formula & space group & case & measured & theory & formation energy per atom [eV/atom] \\
\hline
tetragonal Hf$_3$CeN$_4$ & I4/mmm & - & - & r²SCAN & -1.74 \\
tetragonal Mg$_2$KSi$_2$ & I4/mmm & - & - & PBE & -0.06 \\
orthorhombic NaKS & Pnma & - & - & HSEsol & -1.19 \\
tetragonal lanthanum dialuminide & I4$_1$/amd & - & LaAl2 (Fd-3m): formation enthalpy = -36 kcal/mol, or -0.52 eV/atom (298 K) & r²SCAN & -0.50 \\
VSb & Cmcm & - & - & r²SCAN & -0.28 \\
tetragonal GaRh$_2$NaAs & I4mm & - & - & r2SCAN+rVV10 & -0.56 \\
CaTiN2 & Pmmn & no spin & - & r²SCAN & -1.64 \\
rhombohedral VMn$_2$LiO$_6$ & R3 & - & - & r2SCAN+rVV10 & -2.32 \\
NiGa2S4 & P-3m1 & - & - & r²SCAN & -0.74 \\
rhombohedral Be$_2$BO$_3$Br & R32 & - & - & r2SCAN+rVV10 & -2.51 \\
tetragonal Cr$_2$ZnLi$_2$O$_8$ & P$\bar{4}$ & - & - & PBE & -1.85 \\
hexagonal Ta$_2$GeN & P6$_3$/mmc & - & - & r²SCAN & -0.58 \\